{"formula": "cubic Na2Se", "sg": "Pn-3m, no. 224", "case": "constrained to the Ag2Se lattice", "xc": "HSE06", "electron effective mass [m₀]": 0.29}
{"formula": "tetragonal MnRuSi4", "sg": "P4/mmm, no. 123", "xc": "PBEsol", "formation energy per atom [eV per atom]": -0.46}
{"formula": "tetragonal NbW6Mo", "sg": "P4/mmm, no. 123", "xc": "PBEsol", "lattice parameter along the a axis [Å]": 4.469, "lattice constant c [Å]": 6.338, "D_calc [g/cm³]": 16.95, "avg. NN distance r_NN [Å]": 2.736}
{"formula": "Y2Bi4O9", "sg": "C2/m", "xc": "PBEsol", "formation energy per atom [eV per atom]": -2.05}
{"formula": "orthorhombic CuHg2AlTe4", "sg": "Pmn21, no. 31", "case": "uniaxial strain ε = -1% along [100]", "xc": "GW (G0W0 from HSE06)", "strong-absorption edge at α = 10 × 10⁴ cm⁻¹ [eV]": 2.228, "optical reflectance for 589 nm light [%]": 32.27, "n at 589 nm": 3.599, "imaginary part of the refractive index at 589 nm": 0.322, "n at 193 nm": 1.777, "imaginary part of the refractive index at 193 nm": 2.284}
{"formula": "tetragonal Ta2VO6", "sg": "P42/mnm, no. 136", "case": "+3% (001) biaxial strain", "xc": "PBEsol+SOC", "remark": "not the ground state", "magnetization M [μB/atom]": 0.33}
{"formula": "trigonal Re2Co3Zn", "sg": "P-3m1, no. 164", "xc": "HLE17", "density of states N(E) averaged over approximately E_F ± 0.4 eV [states/eV per atom]": 0.736, "spin polarization near the Fermi level [%]": 15.18, "maximum spin magnetic moment on a single atom [μ_B]": 1.669}
{"formula": "D022 TaPd3", "sg": "I4/mmm, no. 139", "case": "uniaxial strain ε = +0.8% along [100]", "xc": "r²SCAN", "density of states N(E) averaged over approximately E_F ± 0.2 eV [states/eV per atom]": 0.343, "average band velocity magnitude at E_F [10⁵ m/s]": 5.528, "energy relative to the unstrained structure [meV per atom]": 0.468, "uniaxial tensile stress (negative in compression) [GPa]": 1.248}
{"formula": "tetragonal ordered RbK0.25Na0.25Li0.5Te", "sg": "I-42m, no. 121", "xc": "TPSSh", "V/N [Å3/atom]": 37.8}
{"formula": "monoclinic C4H8N2O4", "sg": "C2/m, no. 12", "xc": "HSE06+D3(BJ)", "calculated minimum vertical band gap [eV]": 4.624}
{"formula": "hexagonal MnWN2", "sg": "P63/mmc, no. 194", "xc": "SevenNet-0 (machine-learned potential)", "V/N [Å3/atom]": 9.7}
{"formula": "rhombohedral Pt2RuAl4", "sg": "R3m, no. 160", "case": "constrained to the Ni2RuAl4 lattice", "xc": "HSE06", "remark": "doubtful: the average over energy may be far from the value at the Fermi level itself, and can even change the other way", "density of states N(E) averaged over approximately E_F ± 0.2 eV [states/eV per atom]": 0.423}
{"formula": "orthorhombic Ce2PdPt5Al4", "sg": "Cmmm, no. 65", "case": "constrained to the Ca2PdPt5Al4 lattice", "xc": "PBEsol", "magnetization M [μB/atom]": 0.13}
{"formula": "trigonal VPt3Se5Te3", "sg": "P3m1, no. 156", "xc": "HSE06", "magnetization M [μB/atom]": 0.14}
{"formula": "tetragonal Sc3IrZn2", "sg": "P4/mmm, no. 123", "xc": "PET-OMat-S (machine-learned potential)", "formation energy per atom [eV per atom]": -0.61}
{"formula": "orthorhombic In2B2N3As", "sg": "Imm2, no. 44", "xc": "AM05", "remark": "doubtful: it includes the strain energy of another functional's geometry", "formation energy per atom [eV per atom]": 0.06}
{"formula": "cubic VCo2Ge", "sg": "Fm-3m, no. 225", "xc": "PBEsol+SOC", "magnetization M [μB/atom]": 0.69}
{"formula": "tetragonal WBi2", "sg": "I4/mcm, no. 140", "xc": "PBEsol", "density of states N(E) averaged over approximately E_F ± 0.2 eV [states/eV per atom]": 0.652}
{"formula": "In2AlGaP2As2", "sg": "Ima2", "xc": "HSE06", "calculated E_g [eV]": 1.43}
{"formula": "tetragonal MnAuZn6", "sg": "P4/mmm, no. 123", "case": "moments aligned ferromagnetically", "xc": "PBEsol", "formation energy per atom [eV per atom]": -0.06}
{"formula": "trigonal Cr2Ga2Se5", "sg": "P-3m1, no. 164", "xc": "HSEsol", "maximum spin magnetic moment on a single atom [μ_B]": 3.788}
{"formula": "tetragonal Ba2In2P2O", "sg": "I4/mmm, no. 139", "xc": "BLYP", "density of states N(E) averaged over approximately E_F ± 0.2 eV [states/eV per atom]": 0.515}
{"formula": "hexagonal AuPb", "sg": "P63/mmc, no. 194", "xc": "PBEsol", "bulk elastic modulus [GPa]": 74}
{"formula": "orthorhombic Rh3Co4Pt", "sg": "Pmm2, no. 25", "xc": "SevenNet-0 (machine-learned potential)", "V/N [Å3/atom]": 12.9}
{"formula": "tetragonal Tl2InBi3", "sg": "P4/mmm, no. 123", "xc": "r²SCAN", "density of states N(E) averaged over approximately E_F ± 0.2 eV [states/eV per atom]": 0.448}
{"formula": "K2N2Cl", "sg": "C2/m", "xc": "PET-OMAD-S (machine-learned potential)", "formation energy per atom [eV per atom]": -0.90}
{"formula": "monoclinic Pb2CuWO6", "sg": "C2/m, no. 12", "xc": "CHGNet 0.3.0 (machine-learned potential)", "V/N [Å3/atom]": 13.5}
{"formula": "rhombohedral Nb3Ru2Mo2", "sg": "R-3m, no. 166", "xc": "r2SCAN+SOC", "V/N [Å3/atom]": 15.9}
{"formula": "RbKLiSb", "sg": "P-6m2", "xc": "PBEsol", "V/N [Å3/atom]": 35.2}
{"formula": "tetragonal KScRu2O6", "sg": "P4/mmm, no. 123", "case": "at 3 GPa", "xc": "AM05", "V/N [Å3/atom]": 11.2}
{"formula": "trigonal MnBi2O6", "sg": "P-31m, no. 162", "xc": "PBEsol", "remark": "not the ground state", "magnetization M [μB/atom]": 0.30}
{"formula": "tetragonal ordered CuGa0.5Al0.5S2", "sg": "I-4, no. 82", "case": "[110] axis strained by +3%, remaining dimensions unchanged", "xc": "r²SCAN", "hole conductivity effective mass (directional harmonic mean) [m₀]": 0.692, "energy relative to the unstrained structure [meV per atom]": 6.919, "uniaxial tensile stress (negative in compression) [GPa]": 4.109}